DFT results

Nb5Ga4 in P63/mcm
functional: r2SCAN+SOC
N(E) within ~0.4 eV of E_F: 0.448 states/eV per atom

In-Sn compound In3Sn in I4/mmm, Sb-on-Sn substitution, 1 in 8
functional: PBEsol
remark: doubtful
N(E) within ~0.4 eV of E_F: 0.411 states/eV per atom

Nb3Ir in Pm-3n, Ge substituting for Ir, 1 in 8
functional: r2SCAN-L
N(E) within ~0.4 eV of E_F: 0.771 states/eV per atom

Sr-Ag-In compound Sr3Ag8In3 in C2/m, neutral vacant Sr site (17-fold site), 28-atom cell
functional: HSE06
N(E) within ~0.4 eV of E_F: 0.374 states/eV per atom

Y-Fe-Zn compound Y4FeZn3 in P4/mmm
functional: LDA
N(E) within ~0.4 eV of E_F: 1.128 states/eV per atom
DOS spin polarization near E_F: -30.64 %
maximum spin magnetic moment on a single atom: 1.729 μ_B

Pt3Y8PSe4 in R-3m, neutral vacant Y site (next to 3 Pt and 3 Se), 32-atom cell
functional: r2SCAN
N(E) within ~0.4 eV of E_F: 0.545 states/eV per atom

scandium silicide (Sc5Si3) in P63/mcm, Bi-on-Sc substitution (8-fold site), 10% Bi
functional: HSE06
N(E) within ~0.4 eV of E_F: 0.465 states/eV per atom

zirconium gallium carbide (Zr4GaC2) in Cmcm, Hf-on-Zr substitution (4-fold site), 1 in 24
functional: HSE06
N(E) within ~0.4 eV of E_F: 0.375 states/eV per atom